According to r2SCAN+rVV10, ZrS2IBr in P-1 has a quadrupole coupling size (I) of 456 MHz, a highest NQR line (I) of 129 MHz, a field gradient Vzz (Br) of -15.0 ×10²¹ V/m², a field gradient's asymmetry (Br) of 0.95, a quadrupole coupling size (Br) of 112 MHz and a highest NQR line (Br) of 63.7 MHz.
At the r2SCAN+rVV10 shifted to the HSE06 gap level, Cs2NdSmSe4 in P2/m (remark: 4f levels left out) shows a calculated onset above band gap of 0.53 eV, an onset of direct absorption at 10 per μm of 3.21 eV, a direct absorption at 589 nm of 0.00 per μm and an efficiency of an ideal solar cell 0.5 μm thick by direct absorption of 3.0 %.
At the r²SCAN level, Y2Au3Zn6 in P-62m shows a field gradient Vzz (Y) of -2.80 ×10²¹ V/m² and a field gradient's asymmetry (Y) of 0.00.
At the r²SCAN level, La3Au4Zn4 in Immm shows an elastic constant (C44) of 15.2 GPa, an elastic constant (C55) of 3.4 GPa and an elastic constant (C66) of 39.1 GPa.
At the r2SCAN + spin-orbit coupling level, SrCdP2O7 in P21/c, #14 shows a valence spin splitting of 0.00 meV, a valence spin splitting coefficient α of 0.00 eV Å, a conduction spin splitting of 0.00 meV and a conduction spin splitting coefficient α of 0.00 eV Å.
At the r2SCAN+rVV10 shifted to the HSE06 gap level, PdGeS3 in Cmc21, #36 shows a refractive index at long wavelengths of 2.81, an electronic permittivity of 7.90, a refractive index at 589 nm of 3.48, a birefringence at long wavelengths of 0.368, a birefringence at 589 nm of 0.704 and an onset of direct absorption at 1 per μm of 2.15 eV.
At the r2SCAN+rVV10 level, NaVP2Se6 in C2, #5 shows an electron mass (at 5° from the normal to the bc plane) of 1.5 m_e, an electron mass (at 5° from c) of 3.3 m_e and an electron mass (along b) of 10 m_e.
According to r²SCAN, BaZnF4 in I41/a has a distance to the next valence band of 0.00 eV.
At the r2SCAN+rVV10 shifted to the HSE06 gap level, RbLuMgSe3 in Cmcm shows a refractive index at 589 nm (along a) of 2.37, a refractive index at 589 nm (along b) of 2.24 and a refractive index at 589 nm (along c) of 2.34.
At the r2SCAN+rVV10 level, Ac3ONSe2 in C2/m, #12 shows a quadrupole coupling size (N) of 0.499 MHz and a highest NQR line (N) of 0.393 MHz.
According to r²SCAN, YbAl2 in Fd-3m has a field gradient Vzz (Yb) of 0.00 ×10²¹ V/m², a field gradient Vzz (Al) of 0.83 ×10²¹ V/m², a field gradient's asymmetry (Al) of 0.00, a quadrupole coupling size (Al) of 2.93 MHz and a highest NQR line (Al) of 0.878 MHz.
At the r2SCAN+U level, Ba4CoTaO8 in Cmmm shows an elastic constant (C44) of 40.1 GPa, an elastic constant (C55) of 52.2 GPa and an elastic constant (C66) of 39.8 GPa.
At the r2SCAN+U level, NiPtO2 in R-3m shows a net magnetic moment of 0.26 μB per atom.
According to r²SCAN, TaCuSn2 in P4/nmm, #129 has an interband ε2 (0.5 eV) of 23, an interband ε2 (0.75 eV) of 24, an interband ε2 (1 eV) of 23, an interband ε2 (1.25 eV) of 37, an interband ε2 (1.5 eV) of 31 and an interband ε2 (2 eV) of 28.
According to r2SCAN+rVV10, Rb2Pd3Se4 in Fmmm has a formation energy of -0.81 eV per atom.
At the r²SCAN level, Sc4Pt2Ag in R-3m, #166 shows a states at the Fermi level of 0.72 per eV per atom.
At the r²SCAN level, Pd3Cu in I4/mmm shows a reflectance (450 nm) of 63 %, a reflectance (550 nm) of 65 %, a reflectance (633 nm) of 69 % and a reflectance (650 nm) of 69 %.
At the r²SCAN level, Ce5YP6 in C2/m, #12 shows a net magnetic moment of 0.37 μB per atom.
At the r²SCAN level, HfPdAu4 in C2/m, #12 shows an elastic constant (C44) of 34.2 GPa, an elastic constant (C55) of 49.5 GPa, an elastic constant (C66) of 52.2 GPa, an elastic constant (C15) of 18.8 GPa, an elastic constant (C25) of -13.1 GPa and an elastic constant (C35) of 3.5 GPa.
According to r2SCAN+rVV10, BaAu2Bi2 in P21/m, #11 has a states at the Fermi level of 0.32 per eV per atom.
According to r2SCAN+U, YScCr2O6 in R3, #146 has a net magnetic moment of 0.00 μB per atom.
According to r²SCAN, SrMg4Ga2 in Cmmm, #65 (remark: metallic, and in good metals electrons carry most of the heat) has a bulk over shear modulus of 1.45, a longitudinal sound speed of 5.02 km/s, a transverse sound speed of 3.01 km/s, a mean sound speed of 3.33 km/s, a Debye temperature of 345 K and a minimum lattice thermal conductivity of 0.74 W/(m K).
According to r2SCAN+rVV10, CdI2-type germanium(II) iodide has a mean Bader basin volume (Ge) of 19.2 Å³ and a mean Bader basin volume (I) of 43.6 Å³.
At the r²SCAN level, Ba3GeO5 in P-43m, #215 shows a mean electron effective mass of 0.42 electron masses.